Simulation summary

| Crystal | Symmetry | System | Theory | Remark | Formation energy [eV] |
|---|---|---|---|---|---|
| Ge4STe3 | Cm, No. 8 | neutral fluorine interstitial defect (F_i), 32-atom cell, from the pure elements | PBE | - | -2.1 |
| MgZnSiO4 | I212121 | neutral Si vacancy, 28-atom cell, from the pure elements | PBE+D3 | doubtful: it includes the strain energy of another functional's geometry | 13.2 |
| NbTa7C8 | C2/m, No. 12 | neutral vacant carbon site (VC) (site 1 of 4), 32-atom cell, from the pure elements | PET-OMAD-S (machine-learned potential) | - | 0.2 |
| WNbS4 | P-6m2, No. 187 | neutral vacant tungsten site (VW), 24-atom cell, from the pure elements | PBE+D3(BJ) | - | 6.3 |
| MgGeN2 | P3m1, No. 156 | neutral vacant nitrogen site (VN) (next to 3 Ge and 1 Mg), 36-atom cell, from the pure elements | PBEsol | - | 2.6 |
| SnSiO4 | Cmmm | neutral O vacancy (4-fold site), 24-atom cell, from the pure elements | r²SCAN+D3(BJ) | doubtful: it includes the strain energy of another functional's geometry | 4.2 |
| half-Heusler MgPtSb | F-43m | neutral Pt vacancy, 24-atom cell, from the pure elements | PBE | - | 1.9 |
| WGeSi | I4mm, No. 107 | neutral antisite germanium on the silicon sublattice (GeSi), 27-atom cell, from the pure elements | PBEsol | - | 0.6 |
| RuNi3Si8 | Pm-3m, No. 221 | neutral vacant nickel site (VNi), 24-atom cell, from the pure elements | PBEsol | - | 2.5 |
| W3Ge2Si4 | Fmm2, No. 42 | neutral vacant tungsten site (VW) (next to 2 Ge and 8 Si), 27-atom cell, from the pure elements | r2SCAN | doubtful: it includes the strain energy of another functional's geometry | 3.1 |
| Si2GeSn | P-4m2 | neutral Si vacancy, under +2% of biaxial strain in the (001) plane, 32-atom cell, from the pure elements | LDA | doubtful: it includes the strain energy of another functional's geometry | 2.4 |
| Mg6S2Se3Te | P3m1, No. 156 | neutral vacant magnesium site (VMg) (next to 3 Se and 1 Te), 48-atom cell, from the pure elements | PBEsol | - | 4.3 |
| fluorite-type TiH2 | - | neutral vacant hydrogen site (VH), 48-atom cell, Ti-rich | LDA | doubtful: it includes the strain energy of another functional's geometry | 0.2 |
| LuNi2Si2 | I4/mmm | neutral Ni vacancy, under -1% of biaxial strain in the (001) plane, 25-atom cell, from the pure elements | r2SCAN | doubtful: it includes the strain energy of another functional's geometry | 1.6 |
| ZrNbN2 | P-6m2 | neutral Nb vacancy, 36-atom cell, from the pure elements | PET-MAD-S 1.6 (machine-learned potential) | - | 3.3 |
| AlZnScO4 | R3m, No. 160 | neutral vacant oxygen site (VO) (next to 1 Al and 3 Zn), under -3% of biaxial strain in the (0001) plane (on the ordered crystal's own axes), 28-atom cell, from the pure elements | WC | doubtful: it includes the strain energy of another functional's geometry | 4.3 |
| Al2Au2Th | P4/nmm, No. 129 | neutral vacant gold site (VAu) (4-fold site), 30-atom cell, from the pure elements | r2SCAN | - | 2.0 |
| rocksalt YS | - | neutral vacant sulfur site (VS), 32-atom cell, Y-rich | PBE | doubtful | -0.2 |
| Mo2Zr | I41/amd, No. 141 | neutral vacant zirconium site (VZr), under -0.8% of biaxial strain in the (001) plane, 24-atom cell, Zr-rich | PBEsol | - | 5.6 |
| BaS2 | C2/c, No. 15 | neutral vacant barium site (VBa), 24-atom cell, S-rich | PBE | - | 1.9 |
| Ta2NbC3 | P-3m1 | neutral C vacancy (next to 6 Ta), 24-atom cell, from the pure elements | optB88-vdW | doubtful: it includes the strain energy of another functional's geometry | 1.1 |
| AlHf4N3 | P63/mmc, No. 194 | neutral vacant nitrogen site (VN) (site 1 of 2), 48-atom cell, from the pure elements | MACE-MPA-0 (machine-learned potential) | - | 3.7 |
| Cu2H | C2/m, No. 12 | neutral vacant hydrogen site (VH), 36-atom cell, H-rich | r2SCAN | - | -0.3 |
| GaAlP2 | Pm | neutral Al-on-P antisite (site 4 of 6), 24-atom cell, from the pure elements | PBEsol | doubtful | 3.6 |
| PbInPt5 | P4/mmm, No. 123 | neutral vacant lead site (VPb), 28-atom cell, from the pure elements | PBE | - | 3.3 |
| Zr2CS MAX phase | P63/mmc, No. 194 | neutral vacant zirconium site (VZr), 32-atom cell, from the pure elements | PET-OMAD-S (machine-learned potential) | - | 4.7 |
| CuCaP | P63/mmc, No. 194 | neutral vacant phosphorus site (VP), 24-atom cell, from the pure elements | LDA | doubtful: it includes the strain energy of another functional's geometry | 4.0 |
| AuCaAs | P63/mmc, No. 194 | neutral vacant gold site (VAu), 24-atom cell, from the pure elements | PBE | doubtful: it includes the strain energy of another functional's geometry | 0.2 |
| IrAgCuAl9 | P4mm | neutral C interstitial, 24-atom cell, from the pure elements | PET-OMAD-S (machine-learned potential) | - | 0.9 |
| Sn4S4SeTe3 | R3m, No. 160 | neutral vacant sulfur site (VS) (site 1 of 2), 24-atom cell, from the pure elements | LDA | doubtful: it includes the strain energy of another functional's geometry | 1.7 |
| Nb4PbCaBa2O12 | Fmmm, No. 69 | neutral antisite lead on the barium sublattice (PbBa), 40-atom cell, from the pure elements | LDA | doubtful: it includes the strain energy of another functional's geometry | 5.0 |
| Ga4TeSe3 | P3m1, No. 156 | neutral antisite gallium on the tellurium sublattice (GaTe), 32-atom cell, from the pure elements | PET-OMat-S (machine-learned potential) | doubtful: it includes the strain energy of another functional's geometry | 1.9 |